Calculated properties

Calculations on the oxidative-addition pathway from Ir(acac)(CO)2 + CH3OH to IrH(CH3O)(acac)(CO)2 in the gas phase (acac: acetylacetonate) with r2SCAN-D4//ωB97X-D3(BJ) (remark: the same calculation in ωB97M-V missed its lab check on activation energies) yield an enthalpic barrier at 298 K from infinitely separated reactants along the singlet reaction path of 142.0 kJ/mol.
Calculations on the gas-phase oxygen transfer MoO2F2 + CO → MoOF2 + CO2 with r2SCAN-D4//ωB97X-D3(BJ) (remark: the same calculation in ωB97M-V missed its lab check on activation energies) yield an enthalpic barrier at 298 K from infinitely separated reactants along the singlet reaction path of 82.9 kJ/mol.
Calculations on the gas-phase reaction SiH3(NMe2) → SiH4 + MeN=CH2 with PBE0-D3(BJ) (remark: not checked against measurements) yield a Δ‡H at 298 K (one step) of 315.6 kJ/mol and a single-step entropy of activation, ΔS‡, at 298 K and 1 bar of -3 J/(mol K).
With CCSD(T)//PBE0-D3(BJ), we obtain for the gas-phase reaction In(NHMe)3 → InH(NHMe)2 + HN=CH2 (remark: not checked against measurements) a Δ‡H at 298 K (one step) of 165.9 kJ/mol.
Calculations on the gas-phase abstraction Ir(MeCp)(chd) + H → Ir(cyclo[CH2CHCHCHCHCH])(MeCp) + H2 (chd: 1,3-cyclohexadiene) with r2SCAN-D4//ωB97X-D3(BJ) (remark: the same calculation in ωB97M-V missed its lab check on activation energies) yield an activation enthalpy ΔH‡ at 298 K for the doublet pathway from isolated reactants of -14.8 kJ/mol.
With ωB97M-V//ωB97X-D3(BJ), we obtain for the oxidative-addition pathway from Rh(acac)(CO) + CH3OH to RhH(CH3O)(acac)(CO) in the gas phase (acac: acetylacetonate) (remark: this method missed its lab check on activation energies) an enthalpic barrier at 298 K from infinitely separated reactants along the singlet reaction path of 14.0 kJ/mol.
With PBE0-D3(BJ)//ωB97X-D3(BJ), we obtain for the gas-phase reaction SiCl3(CH2CH2CH3) + Si(OSiH3)3 → SiCl2(CH2CH2CH3) + SiCl(OSiH3)3 (second reactant: a molecular model of an E′ centre, which is a threefold Si with an unpaired electron; surface modeled: silica) (remark: not checked against measurements) an activation enthalpy ΔH‡ at 298 K for the doublet pathway from isolated reactants of 34.7 kJ/mol.
With ωB97M-V//ωB97X-D3(BJ), we obtain for the silylation channel of the gas-phase In(CH3)3 + SiH4 reaction leading to In(SiH3)(CH3)2 + CH4 (remark: not checked against measurements) an enthalpic barrier at 298 K from infinitely separated reactants along the singlet reaction path of 155.3 kJ/mol.
Calculations on the homogeneous gas reaction RuO4 + SiH4 → RuO2(SiH3O)(OH) (addition route) with PW6B95-D3(BJ)//ωB97X-D3(BJ) (remark: not checked against measurements) yield an enthalpic barrier at 298 K from infinitely separated reactants along the singlet reaction path of 23.7 kJ/mol.
Calculations on the gas-phase reaction BH2(OtBu) → BH + tBuOH with CCSD(T)//PBE0-D3(BJ) (remark: not checked against measurements; the saddle lies below the separated products) yield a Δ‡H at 298 K (one step) of 446.3 kJ/mol.
With PW6B95-D3(BJ)//ωB97X-D3(BJ) (ωB97X-V for some structures), we obtain for the gas-phase oxidative addition Ru(cymene) + NH3 → RuH(cymene)(NH2) (cymene: p-cymene) (remark: the same calculation in ωB97M-V missed its lab check on activation energies) an enthalpic barrier at 298 K from infinitely separated reactants along the singlet reaction path of 20.5 kJ/mol.
Calculations on the gas-phase reaction AlCl2(OEt) → AlCl2(OH) + C2H4 with CCSD(T)//PBE0-D3(BJ) (remark: not checked against measurements) yield a Δ‡H at 298 K (one step) of 263.9 kJ/mol.
With PBE0-D3(BJ)//ωB97X-D3(BJ), we obtain for the gas-phase proton-transfer reaction NbI5 + HCOOH → Nb(HCOO)I4 + HI (remark: the same calculation in ωB97M-V missed its lab check on activation energies; the saddle lies below the separated products) an enthalpic barrier at 298 K from infinitely separated reactants along the singlet reaction path of 0.5 kJ/mol.
With ωB97M-V//ωB97X-D3(BJ), we obtain for the gas-phase protolysis CoCp2 + HCl → CoCpCl + CpH (remark: this method missed its lab check on activation energies; a lower saddle may exist) an activation enthalpy ΔH‡ at 298 K for the doublet pathway from isolated reactants of 101.1 kJ/mol.
Calculations on ligand exchange between In(CH3)3 and SiH3N(CH3)2 to give In(N(CH3)2)(CH3)2 and SiH3CH3 in the gas phase with PBE0-D3(BJ)//ωB97X-D3(BJ) (remark: not checked against measurements) yield an enthalpic barrier at 298 K from infinitely separated reactants along the singlet reaction path of 54.9 kJ/mol.
Calculations on gas-phase ligand exchange between Ga(CH3)3 and SiH2Cl2 to form Ga(CH3)2Cl and SiH2ClCH3 with r2SCAN-D4//ωB97X-D3(BJ) (remark: not checked against measurements) yield an enthalpic barrier at 298 K from infinitely separated reactants along the singlet reaction path of 82.4 kJ/mol.